First-principles data

| compound | space group | case | functional | result |
|---|---|---|---|---|
| Ag2BeSiSe4 | I-4 | - | AFQMC on the volume (with the RPA's size correction) | B0 (AFQMC) 64.5 GPa; V0 (AFQMC) 21.98 Å³/atom; auxiliary-field quantum Monte Carlo correction to the volume -1.6 % |
| Mn-Co-Al compound Mn3Co4Al | I4/mmm | (1 0 3) surface | r2SCAN | surface energy per unit area 2.63 J m-2 |
| PbLa2Br2 | P-3m1 | - | r2SCAN+rVV10 | E_f -1.61 eV/atom |
| LiZn2GaSe4 (lithium zinc gallium selenide) | I-42m | (1 0 2) surface | r2SCAN | surface energy per unit area 0.45 J m-2 |
| SrCoRuO5 (strontium cobalt ruthenium oxide) | P2_1/c | - | HSE06 | volume 12.4 Å³/atom |
| Ba2O5Se | C2/m | - | r2SCAN | magnetic moment 0.00 μB per atom |
| CaPbTi2O6 | Pmn21 | - | r2SCAN | E_f -2.96 eV/atom |
| TiS | P63/mmc | - | PBEsol | modulus of elasticity in shear 100 GPa; E-modulus 247 GPa |
| TbCuSi2 (terbium copper silicide) | Cmcm | - | r2SCAN | volume 16.8 Å³/atom |
| Mg2SSe | R3m | - | r2SCAN | density 2.71 g cm⁻³; energy above the convex hull of competing phases 28 meV atom⁻¹; atomization energy per atom 3.77 eV/atom |
| Ca2BiF (calcium bismuth fluoride) | P2_1/c | - | GW (G0W0@HSE06) | calculated bandgap 1.96 eV |
| AlSbO4·H2O | P-1 | - | r2SCAN | density 4.11 g cm⁻³; energy above the convex hull of competing phases 160 meV atom⁻¹; atomization energy per atom 4.49 eV/atom |
| SeTe | P1 | - | r2SCAN+rVV10 | bulk modulus B0 23 GPa |
| SrGd2O4 | Pnma | - | r2SCAN | density 7.31 g cm⁻³; energy above the convex hull of competing phases -1 meV atom⁻¹; atomization energy per atom 6.54 eV/atom |
| FInLi2O2 | Pmmn | - | the RPA on formation and cohesion (on r2SCAN's orbitals) | RPA cohesive energy 4.17 eV/atom |
| Ni-Cu compound Ni3Cu | Pm-3m | (1 1 0) surface | r2SCAN | vacuum work function 4.54 eV |